Simulation summary

Crystal  Symmetry  System  Functional  Remark  Energy of substitution [eV]
Si6C5Ge  Cm  As substituting for C (site 3 of 5), 1 in 15  PBE+D3  doubtful: it includes the strain energy of another functional's geometry  1.5
Ga4Se3S  P3m1  Al_{Ga} (site 1 of 4), 1 out of 16  PET-OMat-S+D3(BJ) (machine-learned potential)  -  -0.2
pyrite CuS2  -  Cl_{S}, 1 out of 16  PET-OMAD-S (machine-learned potential)  -  0.5
NbAlMg2O6  R3  Ge_{Al}, 1 out of 4  PET-OMat-S (machine-learned potential)  -  4.0
Sn4S5Se2Te  Cm  P_{Se}, 1 out of 4  SevenNet-l3i5 (machine-learned potential)  -  1.2
B2NP  R3m  Ge_{B} (next to 1 N), 1 out of 26  r2SCAN meta-GGA  -  6.0
rutile-type IrO2  -  Cl_{O}, 1 out of 16  DFT-LDA  doubtful: it includes the strain energy of another functional's geometry  3.0
RuLaSi  P4/nmm  Sb_{Si}, 1 out of 8  SevenNet-0 (machine-learned potential)  -  0.1
beta-BiI  C2/m  Si_{Bi} (3-fold site), 1 out of 12  MACE-MPA-0+D3(BJ) (machine-learned potential)  -  1.3
R8 Si  R-3  Sb_{Si} (site 2 of 2), 1 out of 32  r2SCAN meta-GGA  doubtful  1.0
Pb5S3SeTe  R3m  Al_{Pb} (site 1 of 5), 1 out of 20  PET-MAD-S 1.6 (machine-learned potential)  -  0.0
fluorite-type PtGa2  Fm-3m  Al substituting for Ga, 1 in 16  vdW-DF-cx  doubtful: it includes the strain energy of another functional's geometry  -0.5
In3Au2Sb  R3m  Ag_{Au} (next to 5 In and 3 Sb), 1 out of 8  DFT (PBE)  doubtful: it includes the strain energy of another functional's geometry  0.4
SnPd2Li  Fm-3m  Zn_{Li}, 1 out of 8  DFT (PBEsol)  -  0.4
CsCl-type HgLi  -  Ag_{Hg}, 1 out of 16  DFT-LDA  doubtful: it includes the strain energy of another functional's geometry  0.5
PdSr2O3  Immm  N_{O} (next to 1 Pd), 1 out of 15  r2SCAN meta-GGA  -  4.5
Ga2NP  R3m  Ge_{P}, 1 out of 7  PET-MAD-S 1.6 (machine-learned potential)  -  2.1
KO4Br  I41/a  Rb substituting for K, 1 in 4  optB88-vdW  doubtful: it includes the strain energy of another functional's geometry  0.1
ZrHfAl4C5  Cm  Ga_{Al} (site 1 of 4), 1 out of 12  DFT (PBE)  -  1.2
Ga2ZnS4  -  In_{Zn} in a sheet, 1 out of 4  r2SCAN+D4  doubtful: it includes the strain energy of another functional's geometry  0.9
Ti2ZrH3  Pm  Sn_{Ti} (site 2 of 2), 1 out of 8  SevenNet-l3i5 (machine-learned potential)  -  0.0
AlGaAs2  P3m1  Pb_{Ga} (site 2 of 3), 1 out of 9  optB88-vdW  doubtful: it includes the strain energy of another functional's geometry  1.6
InGa4AlSb6  P3m1  Cd substituting for Ga (site 4 of 4), 1 in 12  PET-OMAD-S (machine-learned potential)  -  0.6
Cr4AlCuS8  I-4m2  Cd_{Cr}, 1 out of 8  SevenNet-l3i5 (machine-learned potential)  -  1.5
In6P5As  C222  Mg_{In} (next to 1 As and 3 P), 1 out of 12  DFT (PBEsol)  doubtful: it includes the strain energy of another functional's geometry  0.3
SiO2  P1  Ge_{Si} (site 2 of 4), 1 out of 8  MACE-MPA-0 (machine-learned potential)  -  3.6
SiSSe  -  P_{Se} in a sheet, 1 out of 12  DFT (PBE)  doubtful: it includes the strain energy of another functional's geometry  1.6
Fe4NiCo3  Im-3m  Zn_{Ni}, 1 out of 4  DFT (PBE)  -  0.2
AlInO3  R32  Ge_{In}, 1 out of 8  DFT (PBE)  doubtful: it includes the strain energy of another functional's geometry  1.5
AlHfTa2C2  P-6m2  Si_{Al} (next to 6 Al and 6 Ta), 1 out of 6  DFT (PBE)  -  0.3
KLaTi2O6  Cm  Hf substituting for Ti (site 2 of 2), 1 in 6  rSCAN  doubtful: it includes the strain energy of another functional's geometry  -1.2
SnGeSTe  R3m  P_{Te}, 1 out of 7  PW91  doubtful: it includes the strain energy of another functional's geometry  1.0